Calculated properties

hybrid DFT (HSE06) predicts that K2PbCd2Te4 (C2/m) has a shortest Pb–neighbor distance in the first coordination shell of 3.267 Å and a d_max from Pb to its first coordination shell of 3.798 Å.